Computed values

Compound; Space group; Case; Method; Remark; Critical stress σ_c for rigid cleavage, estimated at the r²SCAN peak-stress opening [GPa]
SiO2; P3_121; decohesion between adjacent (11-20) planes, α-quartz structure, a corrugated cut whose sides interlock by 1.05 Å, with O outermost on both sides; r2SCAN+rVV10 on r2SCAN geometries; not checked against measurements; 55.6
VN; Fm-3m; cleavage on the (110) plane, cut between atomic planes 1.45 Å apart, with V and N outermost on both sides; r2SCAN+rVV10 on r2SCAN geometries; "not checked against measurements; in r2SCAN the structure is unstable, or nearly so, even before it's strained; r2SCAN probably overstates the clean faces' magnetism"; 43.9